DFT results

crystal, system, theory, remark, D(0 K) [eV]
Cl⁻ + Ir(NH₂) dissociation channel of isolated IrCl(NH₂)⁻, -, ωB97M-V//ωB97X-D3(BJ), not checked against measurements, 2.55
gas-phase dissociation SnCl2(NMe2)2⁻ → SnCl(NMe2)2⁻ + Cl, -, ωB97M-V//ωB97X-D3(BJ), not checked against measurements, 2.51
dissociation of gaseous Ti(SiCl₃)Cl₃⁻ into TiCl₃ and SiCl₃⁻, -, ωB97M-V//ωB97X-D3(BJ), not checked against measurements, 2.05
gas-phase dissociation HfCp2H2⁻ → HfCp2H⁻ + H, -, ωB97M-V//ωB97X-D3(BJ), not checked against measurements; a ground state's spin is unsure, 3.27
gas-phase dissociation COBr2⁻ → COBr⁻ (as loosely held pieces) + Br, -, ωB97M-V//ωB97X-D3(BJ), not checked against measurements, 0.65
"AlCl(OH₂)⁻(g, loosely bound complex) → Al(OH₂)(g) + Cl⁻(g)", -, ωB97M-V//ωB97X-D3(BJ), not checked against measurements; a structure keeps a stray imaginary mode, 1.79
I⁻ + SiHBrI dissociation channel of isolated SiHBrI₂⁻, -, ωB97M-V//ωB97X-D3(BJ), not checked against measurements, 1.42
the gas-phase dissociation RhCp(CO)(PH3)⁺ → RhCp(CO)⁺ + PH3, -, ωB97M-V//ωB97X-D3(BJ), not checked against measurements, 1.98
gas-phase dissociation GeMe3I⁻ (in loosely held pieces) → GeMe3 + I⁻, -, ωB97M-V//ωB97X-D3(BJ), not checked against measurements, 0.38
dissociation of NbOCl₂⁻ into NbOCl⁻ and Cl in the gas phase, -, ωB97M-V//ωB97X-D3(BJ), not checked against measurements; a ground state's spin is unsure, 5.35
gas-phase dissociation BCl2(SMe)⁺ → BCl2⁺ + SMe, -, ωB97M-V//ωB97X-D3(BJ), not checked against measurements, 2.14
gas-phase dissociation Zn(OMe)2⁺ → Zn(OMe)⁺ + OCH3, -, ωB97M-V//ωB97X-D3(BJ), not checked against measurements, 2.43
the gas-phase dissociation ScCl⁺ → Sc⁺ + Cl, -, ωB97M-V//ωB97X-D3(BJ), not checked against measurements, 4.52
the gas-phase dissociation PbCl2⁻ → PbCl + Cl⁻, -, ωB97M-V//ωB97X-D3(BJ), not checked against measurements, 1.57
the gas-phase dissociation Mo(O)MeCl⁻ → MoOCl + CH3⁻, -, ωB97M-V//ωB97X-D3(BJ), not checked against measurements, 4.40
the gas-phase dissociation disilazane⁺ → SiH3NHSiH2 + H⁺, -, ωB97M-V//ωB97X-D3(BJ), not checked against measurements, 8.09
gas-phase dissociation MeCH=NH⁺ → CH3CHN⁺ (rearranged) + H, parent molecule: ethanimine, ωB97M-V//ωB97X-D3(BJ), not checked against measurements, 0.82
gas-phase dissociation Se(NMe2)(OH)⁺ → Se(OH) + NMe2⁺, -, ωB97M-V//ωB97X-D3(BJ), "not checked against measurements; a ground state's spin is unsure; the ion is taken intact, though it has a lower isomer", 3.27
the gas-phase dissociation Si3Cl8⁻ → Si(SiCl3)Cl2⁻ + SiCl3, parent molecule: octachlorotrisilane, ωB97M-V//ωB97X-D3(BJ), not checked against measurements, 1.60
gas-phase dissociation MeCN⁺ → CN + CH3⁺, parent molecule: acetonitrile, ωB97M-V//ωB97X-D3(BJ), not checked against measurements, 3.41
gas-phase dissociation GeH2(iBu)⁺ → GeH2⁺ (as loosely held pieces) + iBu, -, ωB97M-V//ωB97X-D3(BJ), not checked against measurements, 3.90
the gas-phase dissociation InMe(AsH3)⁺ → InMe + AsH3⁺, -, ωB97M-V//ωB97X-D3(BJ), not checked against measurements, 2.89
the gas-phase dissociation SnMe3(dmae)⁻ → SnMe2(dmae)⁻ (rearranged) + CH3, dmae: 2-dimethylaminoethoxo, ωB97M-V//ωB97X-D3(BJ), not checked against measurements; the ion is at best metastable; a dipole-bound anion wouldn't show in this basis, 0.61
gas-phase dissociation ZnH(tBu)⁺ → ZnH + tBu⁺, -, ωB97M-V//ωB97X-D3(BJ), "not checked against measurements; unsure, as CCSD(T) disagrees", 1.16
gas-phase dissociation VO(OiPr)⁺ → V(OiPr)⁺ + O, -, ωB97M-V//ωB97X-D3(BJ), "not checked against measurements; unsure, as CCSD(T) disagrees", 5.02
gas-phase dissociation SnH2(OMe)2⁻ → SnH2(OMe)⁻ + OCH3, -, ωB97M-V//ωB97X-D3(BJ), not checked against measurements, 1.49
gas-phase dissociation Ge(OH)(dmap)⁺ → Ge(dmap)⁺ + OH, dmap: 1-dimethylamino-2-propoxo, ωB97M-V//ωB97X-D3(BJ), not checked against measurements, 1.98
the gas-phase dissociation TaHF⁻ → TaF⁻ + H, -, ωB97M-V//ωB97X-D3(BJ), not checked against measurements, 3.31
gas-phase dissociation Al(C5Me5)Me2⁻ (rearranged) → Al(C5Me5)Me⁻ (rearranged) + CH3, -, ωB97M-V//ωB97X-D3(BJ), not checked against measurements; the ion is at best metastable, 2.12
fragmentation pathway [MoO₂Cl]⁺ → MoOCl + [O]⁺ (gas phase), -, ωB97M-V//ωB97X-D3(BJ), not checked against measurements, 10.40
the gas-phase dissociation Sn(O2CH)⁻ (rearranged) → Sn⁻ + O2CH, -, ωB97M-V//ωB97X-D3(BJ), not checked against measurements, 3.96
gas-phase dissociation Pt(MeCp)Me⁺ → Pt(MeCp) + CH3⁺, -, ωB97M-V//ωB97X-D3(BJ), not checked against measurements, 5.81